First-principles data

Q: What does HSE give for tetragonal Na<sub>2</sub>AgCl<sub>3</sub> in I4/mmm?
A: The a is 3.979 angstrom, the c is 16.87 angstrom, the mass per unit volume is 3.235 g/cm3, the nearest-neighbor distance averaged over all atoms is 2.794 angstrom and the separation of the closest pair of atoms is 2.785 angstrom.

Task: estimate the HSE12 result for tetragonal Y<sub>2</sub>Au<sub>2</sub>Bi (100) in P4/mbm (film thickness 3.9 Å).
Answer: density of states within about 0.2 eV of the Fermi energy 0.314 states/eV per atom